Computed values

| formula | symmetry | system | functional | volume [Å³ per atom] |
|---|---|---|---|---|
| Cr7Mo6 | R-3m | - | PBE | 13.7 |
| perovskite MnRbF3 | Pm-3m | - | PBE+U | 16.0 |
| MnVHf | Imma | uniaxial strain ε = -1% along [001] | WC | 14.7 |
| Pb3HfNb2O9 | P4/mmm | at 10 GPa | PBE | 13.2 |
| In2PSb | R3m | under an applied pressure of 3 GPa | PET-OMat-S (machine-learned potential) | 29.5 |
| V3TiO8 | P2/m | - | CHGNet 0.3.0 (machine-learned potential) | 10.4 |
| Zn2Mg2TeSe3 | Fmm2 | +1.5% equibiaxial strain in (001) | SevenNet-0 (machine-learned potential) | 27.0 |
| FeNiLuO4 | R3m | - | PET-OMat-S (machine-learned potential) | 12.3 |